## Li4OsH6 in R-3c, Ir substituting for Os, 1 in 4
r²SCAN results
remark: doubtful
total spin magnetic moment of the cell: 0.407 μ_B
highest spin moment of any atom: 0.068 μ_B